- In-Zn-O in the amorphous phase (In:Zn at. ratio 1:2), O atom (bonded to 1 In and 3 Zn; 3.54 Å from the defect) at an O vacancy (charge +2; the missing O was bonded to 4 Zn; nearest metals Zn at 2.0 Å, Zn at 2.1 Å, Zn at 2.3 Å, Zn at 2.5 Å and Zn at 3.5 Å): r2SCAN meta-GGA (remark: such values missed their lab check; a learned potential made the glass; includes a lasting rearrangement of the glass) ¹⁷O quadrupolar coupling constant C_Q -1.65 MHz, asymmetry η$_Q$ of the quadrupole coupling tensor 0.74
- a-MgAl$_2$O$_4$, one He atom, at the minimum-energy site of one simulation cell, centre 2.4 Å from the closest atom of the guest-free glass, closest contact He···O = 2.46 Å: r2SCAN+rVV10 (remark: not checked against measurements; a learned potential made the glass) incorporation energy relative to the isolated gas species (negative if bound) 0.27 eV, zero-point correction to the dissolution energy 0.06 eV
- amorphous Si$_{28}$B$_6$P$_4$O$_{75}$ (BPSG, 3 B : 2 P : 14 Si), reaction P=O + H2 → P(H)-OH of one molecule with one P=O bond, for a typical P=O bond of 1.45 Å, d(P–O) = 1.45, 1.56, 1.56, 1.58 Å at the attacked P, doubly bonded O coordinated to 1 P: r2SCAN+rVV10 (remark: not checked against measurements; the glass is a bond-switching model) pre-reaction complex (PRC) formation energy from the free gas molecule and the empty glass host 0.27 eV
- SiH(CH$_3$)$_3$ + GeH$_2$ → CH$_3$GeH$_2$SiH(CH$_3$)CH$_3$ (insertion, gas phase): transition-state theory with Eckart tunneling on PBE0-D3(BJ)//ωB97X-D3(BJ) (remark: the same calculation in ωB97M-V missed its lab check on rates; may be far slower at low pressure) decadic logarithm of the reaction rate constant in cm³ per molecule per second at 100 °C in the high-pressure limit -21.6, decadic logarithm of the reaction rate constant in cm³ per molecule per second at 200 °C in the high-pressure limit -20.0, decadic logarithm of the reaction rate constant in cm³ per molecule per second at 300 °C in the high-pressure limit -18.9, decadic logarithm of the reaction rate constant in cm³ per molecule per second at 400 °C in the high-pressure limit -18.1
- intermediate of the gas-phase silylation Ir(acac)(cod) + SiHCl3 → Ir(SiCl3)(cod) + Hacac, singlet, whose only reacting bonds are the old Ir-O and the new Ir-Si; Hacac: acetylacetone (enol), acac: acetylacetonate, cod: 1,5-cyclooctadiene: r2SCAN-D4//ωB97X-D3(BJ) (remark: not checked against measurements) ΔH(298 K) relative to separated reactants -88.5 kJ/mol
- KNbO$_3$(001) thin-film capacitor (polar tetragonal P4mm phase) with TiN(001) electrodes at zero bias (short circuit), 17 cation planes thick, ending in KO, rock-salt TiN strained to fit the film, started as one domain, polarity named as it started: LDA on r2SCAN+rVV10 geometries (remark: not checked against measurements; the electrode is strained by up to 6.0%; the film split into two opposed domains, so its polarization and field are only means; carriers spilled into the film in r2SCAN+rVV10, so barriers and fields reflect a pinned band edge, not the interface; rough, as the potential in the film isn't linear) out-of-plane electric field in the film (negative when opposite to the polarization) 0.0 MV/cm
- vacancy-compensated C-doped tetragonal Hf$_{0.5}$Zr$_{0.5}$O$_2$ (P42/nmc), with C on 3.12% of anion sites and vacancies on 3.12% of O sites, zero pressure, one Hf$_{16}$Zr$_{16}$C$_2$O$_{60}$ SQS: DFT (PBEsol) (remark: the same calculation in r2SCAN+rVV10 missed its lab check) relative energy with respect to the ferroelectric Pca2_1 phase 3.7 meV per formula unit
- RuAl [Pm$\bar{3}$m], substitutional Cd impurity at the Al site, chemical-potential range limited by precipitation of the pure elements or by vacancies forming spontaneously, without other compounds as competing phases: r2SCAN meta-GGA (remark: not checked against measurements) defect formation energy of dissolved Cd, Ru-rich chemical potentials, bulk Cd reference 1.71 eV, defect formation energy of dissolved Cd, Al-rich chemical potentials, bulk Cd reference 3.13 eV
- beta-Ga2O3 [C2/m], F on O's site next to Fe on Ga's site, in its lowest form at each charge: HSE06 hybrid DFT (remark: the supercell may bias an open shell's anisotropy; not checked against measurements) min eig(P$_{ij}$), elastic dipole tensor, q = +1, E$_F$ − E$_{VBM}$ = 0 (positive for expansion) 2.1 eV, intermediate principal component of the defect elastic dipole in charge state +1, Fermi energy at the valence-band maximum, positive for a defect that expands the host 4.1 eV, P$_1$ in the +1 charge state for E$_F$ = E$_v$ (elastic dipole principal values ordered P$_1$ ≥ P$_2$ ≥ P$_3$, positive for dilatation of the crystal) 5.2 eV
- polar orthorhombic (Pca21) Hf0.75Zr0.25O2 with Ti on 6.25% of the cation sites, stress-free, one quasi-random Hf23Zr7Ti2O64 cell, uniform polarization reversal through the tetragonal structure: r2SCAN+rVV10 (remark: this method missed its lab check; real films switch at far lower fields) intrinsic E$_c$ from the steepest slope of the path (forward) 12.5 MV/cm, intrinsic coercive field from the maximum slope of the switching path, backward 18.2 MV/cm
- In-Ga-Zn oxide (amorphous, 1:2:1 metal atomic ratio), 12 O atoms (those within 4 Å of the defect) at an O vacancy holding one H (charge +1; as H on metal; the missing O was bonded to 2 Ga and 1 Zn; nearest metals Ga at 1.7 Å, Zn at 2.2 Å, Ga at 2.9 Å, Ga at 3.0 Å and Zn at 3.3 Å): r2SCAN meta-GGA (remark: not checked against measurements; a learned potential made the glass; includes a lasting rearrangement of the glass; without the cell's charged background, about 0.2 eV higher per unit of positive charge) average initial-state O 1s core-level binding energy shift relative to the same atoms in the defect-free structure 0.13 eV
- Al(acac)(CH$_3$)$_2$* → Al(acac)(CH$_3$)* + CH$_3$* on Pt(111), acac: acetylacetonate: optB88-vdW//rev-vdW-DF2 (remark: the same calculation in rev-vdW-DF2 missed its lab check) apparent activation barrier, referenced to the gas-phase reactant -1.50 eV
- hydroxylated α-Al$_2$O$_3$(0001) surface with 15.3 bridging OH groups per nm², band of the bend of OH bonded to two Al and Hf (the higher in wavenumber of 2 such; one mode per cell) at the reacting site after the step O-H* + O-Hf(OH)3* → (O)2Hf(OH)2* + H2O (earlier: HfCl4 binds at O-H and loses Cl as HCl, then H2O replaces the grafted group's Cl with OH, releasing HCl (three times)), computational cell 1.4 nm² in area: DFT (PBEsol) (remark: not checked against measurements; the product may have lower forms; rough, from few k-points) per-cell infrared absorption intensity summed over x and y in the surface plane 94 km/mol
- N replacing O near the interface of an amorphous Al$_2$O$_3$ layer on amorphous InGaZnO$_4$, 6.5 Å deep in a-InGaZnO$_4$, measured from interface 1: HSE06 hybrid DFT (remark: one site in one model; shallow levels aren't counted; includes a wider rearrangement of the stack; a more oxidized form may be more stable; its depth differs with its charge) stable charge state at the VBM of amorphous InGaZnO$_4$ 5 e
- monoclinic ZrO$_2$, substitutional Li impurity at the Zr site, charge -2, spin 1/2, about C1 symmetry, nucleus: Zr with 7 O at 2.03 to 2.25 Å, 2.17 Å from the atom with the most spin: DD-PBE0 on HSE06 geometries (remark: this charge is never the stable one; the sign means little, as η is near 1) ⁹¹Zr quadrupole coupling constant C$_Q$ 12.6 MHz
- ABC thermal ALD cycle for Ru on Ru(10$\bar{1}$5) (A = Ru(dmbd)(CO)$_3$, B = O$_2$, C = H$_2$), doses: 10 Pa for 2 s then 100 Pa for 10 s then 100 Pa for 10 s, with 5 s purges, dmbd: 2,3-dimethylbutadiene: a mean-field microkinetic model on rev-vdW-DF2 (worse than guessing on published processes) (remark: this model missed its lab check; every site acts as a step edge in the model; the precursor already loosens a ligand as it lands; the model has no sink for the precursor's carbon, so any that stays limits growth; self-limited growth) net Ru atom uptake per ALD cycle at 100 °C 3.7 atoms/nm², net Ru atom uptake per ALD cycle at 200 °C 3.6 atoms/nm², net Ru atom uptake per ALD cycle at 300 °C 3.2 atoms/nm², net Ru atom uptake per ALD cycle at 400 °C 3.1 atoms/nm²